DFT results

When P4/mmm MnPt(001) on P4/nmm LaCuOSe(102) is calculated with r2SCAN+rVV10 with HSE06 band edges (remark: this method failed a lab check: a barrier's change between two metals on one substrate), the electron barrier is 1.92 eV and the hole barrier is 0.70 eV. When a film of VIr$_3$ on c-BN(001) is calculated with r2SCAN with HSE06 band edges (remark: this method failed its lab check), the electron barrier is 3.34 eV and the hole barrier is 2.44 eV. We ran r2SCAN+rVV10 on a CaMg$_2$N$_2$(10-11)/CaGeN$_2$(100) stack and found that its work of separation is 1.07 J/m², its shortest distance across is 2.02 Å and its interface dipole is 0.47 eV. We ran r2SCAN+rVV10 with HSE06 band edges on 1L-PtSe$_2$ in contact with Cr(110) (remark: the sheet didn't stay whole; this method failed a lab check: a barrier's change between two contacts, against spectra) and found that its electron barrier is 1.268 eV and its hole barrier is 0.473 eV. We ran a dielectric-dependent hybrid+SOC on the β-Ga$_2$O$_3$/β-AlIn$_{0.5}$Ga$_{0.5}$O$_3$ heterojunction, pseudomorphic on β-Al$_{1.25}$In$_{0.25}$Ga$_{0.5}$O$_3$(001) and found that its electron barrier from the first layer into the second is 0.119 eV, its calculated first layer's gap is 5.149 eV and its calculated second layer's gap is 5.143 eV. When the CdAs$_2$(100)/ZnPdF$_6$(01-12) interface is calculated with r2SCAN+rVV10 with HSE06 band edges, the valence offset (film less substrate) is 2.91 eV and the conduction offset (film less substrate) is -0.08 eV. We ran r2SCAN+rVV10 with HSE06 band edges on the SrMg$_2$Sb$_2$(10-11)/BaGeO$_3$(001) interface and found that its valence offset (film less substrate) is 4.48 eV and its conduction offset (film less substrate) is 0.27 eV. We ran r2SCAN with HSE06 band edges on a film of LaPt$_5$ on ZnO(0001) (remark: this method failed its lab check) and found that its electron barrier is -0.71 eV and its hole barrier is 3.21 eV. When a film of Ta$_{0.6}$Ga$_{0.4}$O$_{2.1}$ on 4H-SiC is calculated with dielectric-dependent PBE0 (remark: a learned potential made the glass), the calculated insulator gap is 6.058 eV. We ran r2SCAN+rVV10 on Pnma Nb2C(011) on I-4 Hg2GeSe4(001) and found that its shortest distance across is 2.56 Å and its interface dipole is -0.79 eV. We ran r2SCAN+rVV10 on a MoO$_3$(100)/CaCl$_2$(110) stack and found that its work of separation is 0.30 J/m², its shortest distance across is 2.45 Å and its interface dipole is -0.57 eV. We ran r2SCAN with HSE06 band edges on largely disordered Ca$_3$Nb deposited on Al$_2$O$_3$, with 4.5 interfacial O atoms per nm² (remark: a learned potential made the glass; doubtful) and found that its hole barrier is 5.316 eV. We ran r2SCAN+rVV10 with HSE06 band edges on the ErNiSb(100)/BaS(100) interface (remark: 4f levels left out) and found that its valence offset (film less substrate) is 2.91 eV and its conduction offset (film less substrate) is 0.24 eV. When monolayer GaSe on Ti3C2Cl2 is calculated with r2SCAN+rVV10 with HSE06 band edges (remark: this method failed a lab check: a barrier's change between two contacts, against spectra), the electron barrier is 1.25 eV and the hole barrier is 1.738 eV. We ran r2SCAN+rVV10 on a Sr$_2$Nb$_5$O$_9$(001)/tetragonal GeO$_2$(100) stack and found that its shortest distance across is 2.41 Å and its interface dipole is -4.82 eV. We ran r2SCAN with HSE06 band edges on Al$_3$Pd deposited on Al$_2$O$_3$ (remark: a learned potential made the glass; doubtful) and found that its hole barrier is 4.737 eV. We ran r2SCAN on a film of LuSi on 6H-SiC(0001) and found that its interface energy is 2.03 J/m². When CuBSe$_2$(110) contacted by Cu(110) is calculated with r2SCAN+rVV10 with HSE06 band edges (remark: this method failed a lab check: a barrier's change between two metals on one substrate), the electron barrier is 1.64 eV and the hole barrier is 0.71 eV. We ran r2SCAN+rVV10 with HSE06 band edges on Ru(0001) bonded to MgAl$_2$O$_4$(001) and found that its electron barrier is 3.21 eV. We ran r2SCAN+rVV10 with HSE06 band edges on I4/mmm K2MgH4(001) on I41/a SrZnF4(001) and found that its valence offset (film less substrate) is 4.73 eV and its conduction offset (film less substrate) is 1.67 eV. When a Ba$_2$CaWO$_6$(112)/TiS$_3$(001) stack is calculated with r2SCAN+rVV10, the work of separation is 0.52 J/m², the shortest distance across is 1.64 Å and the interface dipole is -1.70 eV. We ran r2SCAN+rVV10 on Pm-3m LaMg(110) on Fd-3m Si(110) (remark: this method failed a lab check: work of separation) and found that its work of separation is 2.99 J/m². When the AlAs/AlP heterojunction, pseudomorphic on GaAs(001) is calculated with HSE06+SOC, the electron barrier from the first layer into the second is -0.427 eV, the hole barrier from the first layer into the second is 0.342 eV, the calculated first layer's gap is 1.971 eV and the calculated second layer's gap is 1.886 eV. When the CuSbS$_2$(001)/Pb$_2$ZrTiO$_6$(110) [perovskite (100)] interface is calculated with r2SCAN+rVV10 with HSE06 band edges, the valence offset (film less substrate) is 1.51 eV. We ran r2SCAN on Te impurity on a mixed (Ge,Si) site at the interface between CoSi$_2$(001) and Si$_{0.5}$Ge$_{0.5}$(001) (1.62×10¹⁴ per cm²) (remark: a lone dopant may differ; an idealized interface; this method failed its lab check) and found that its shift of the electron barrier (doped less clean) is -0.09 eV. When a film of Zr$_5$Te$_4$ on Si(110) is calculated with r2SCAN with HSE06 band edges (remark: this method failed its lab check), the electron barrier is 0.43 eV and the hole barrier is 0.69 eV. When Sb$_3$Co deposited on HfO$_2$ is calculated with r2SCAN with HSE06 band edges (remark: a learned potential made the glass; doubtful), the hole barrier is 3.217 eV. We ran r2SCAN on Ag/Si junction, Ag(111) on Si(111), with substitutional C on the Si site at the interface (1.95×10¹⁴ per cm²) (remark: an idealized interface; this method failed its lab check) and found that its electron barrier is 0.58 eV and its hole barrier is 0.20 eV. We ran r2SCAN+rVV10 on a HoS(100)/Ag$_5$SbS$_4$(010) stack (remark: this method failed a lab check: work of separation) and found that its work of separation is 0.93 J/m². When a film of YPd$_3$ on 4H-SiC(000-1) is calculated with r2SCAN with HSE06 band edges (remark: this method failed its lab check), the electron barrier is 0.75 eV and the hole barrier is 2.38 eV. We ran r2SCAN+rVV10 on a Hf$_3$Te$_2$(001)/Zr$_3$O(10-11) stack and found that its work of separation is 1.45 J/m², its shortest distance across is 2.70 Å and its contact potential is 0.86 eV. When a vertical Mo$_{0.5}$W$_{0.5}$Se$_2$/HfSe$_2$ heterostructure of monolayers is calculated with r2SCAN+rVV10, the binding energy is 15.67 meV/Å², the spacing is 3.497 Å and the interface dipole is -0.054 eV.